Computed values

rhombohedral ordered Cd0.6Zn0.4S0.8Se0.2 [R3m, #160]
functional: AM05
direction-averaged hole mass m_h (harmonic mean): 0.354 m_e

La2ZnSi [Amm2]
functional: PET-OMAD-S (machine-learned potential)
bulk elastic modulus: 57 GPa

monoclinic Pb6S5 [C2/m, #12]
functional: DFT-HSE06
volume: 28 Å3/atom

MnP-type ZrTe [Pnma]
functional: DFT-PBEsol
density of states within about 0.2 eV of the Fermi energy: 0.407 states/eV per atom